According to r2SCAN+SOC, SrPdCu2 in R-3m, #166 (remark: doubtful) has a density of states within about 0.2 eV of the Fermi level of 0.366 states/eV per atom.
At the PBEsol level, C2GeSi7 in Imm2, #44 shows a volume of 16.0 Å³ per atom.
According to r²SCAN, B2 NiMn in Pm-3m, #221 ([110] axis strained uniaxially by -0.8%) has a lowest optical phonon at the zone centre (negative if imaginary) of 259.5 cm⁻¹.
At the SevenNet-0 (machine-learned potential) level, KAgTe in P63/mmc, #194 shows a volume of 33.6 Å³ per atom.
According to HSE06, GeSn9 in R3m, #160 (+3% biaxial strain parallel to (0001)) has a volume of 35.5 Å³ per atom.
At the r2SCAN+SOC level, CsMg4PAs2 in P4/mmm, #123 shows a volume of 26.4 Å³ per atom.
Experimentally, LiHF2 (R-3m) has a formation enthalpy of -225.22 kcal/mol (298 K). According to SevenNet-l3i5 (machine-learned potential), LiHF2 in R-3m, #166 has an energy of formation of -2.34 eV per atom.
According to r2SCAN+rVV10+SOC, Mo2SSeTe2 in R3m, #160 (remark: doubtful: it includes the strain energy of another functional's geometry) has an energy of formation of -0.56 eV per atom.
According to r²SCAN, Nb2Ga in P-62m, #189 has a density of states within about 0.2 eV of the Fermi level of 0.586 states/eV per atom.
In the lab, unstrained HfO2 (phase not stated) shows a static permittivity of 25 (bulk value). According to PBEsol, orthorhombic-II HfO2 (+2.4% biaxial strain parallel to (001)) has a static permittivity of 32.8.
According to LAK, CsTaN2 in Fd-3m, #227 (lattice fixed to that of CsVN2) has a calculated smallest direct gap of 3.392 eV.
According to mBEEF, ZrPdNiGa in F-43m, #216 has an energy of formation of -0.70 eV per atom.
According to PBEsol, Na2TlInCl4 in P2/m (on the lattice of Na2TlInBr4) has a mean electronic relative permittivity of 3.378 and a long-wavelength refractive index (mean over directions) of 1.838.
At the PBEsol level, MnAl in Pm-3m (-1% biaxial strain in the (111) plane) shows a volume of 12.2 Å³ per atom.
According to PBEsol, Al2PAs in P3m1 (-1.5% uniaxial strain along [0001]) has a volume of 21.4 Å³ per atom.
According to G0W0+BSE, Ba2SrMgS4 in Cmmm, #65 has a refractive index at 589 nm with excitons of 2.340.